First-principles data

compound, case, method, remark, binding energy (positive if bound) relative to interstitial H 4.5 Å into the amorphous SiO2 (Fermi level at the VBM of Si) [eV], binding energy (positive if bound) relative to interstitial H 4.5 Å into the amorphous SiO2 (Fermi level at mid-gap of Si) [eV], binding energy (positive if bound) relative to interstitial H 4.5 Å into the amorphous SiO2 (Fermi level at the CBM of Si) [eV]
an O dangling bond (backed by one Si) with added H near the interface of SiO2 on Si(001) (model 4), 3.1 Å into the amorphous SiO2 from interface 2, r2SCAN meta-GGA, one site in one model; a lower structure may be missing; the same calculation in HSE06 missed its lab check, 2.85, 2.85, 2.65